Simulation summary

- hexagonal SrIrSnH2 (P6_3/mmc, #194): Meep, on r²SCAN wire-grid extinction ratio at 248 nm 22.7 dB, wire-grid transmittance at 248 nm 44 %
- orthorhombic SrZn2Al4 (Cmmm, #65): Meep, on r²SCAN wire-grid extinction ratio at 248 nm 17.8 dB, wire-grid transmittance at 248 nm 57 %
- rhombohedral CaCu4As2 (R-3m, #166): Meep, on r²SCAN+rVV10 wire-grid extinction ratio at 248 nm 27.3 dB, wire-grid transmittance at 248 nm 44 %
- joséite-A (Bi4TeS2): Meep, on r²SCAN+D4 wire-grid extinction ratio at 248 nm 19.6 dB, wire-grid transmittance at 248 nm 48 %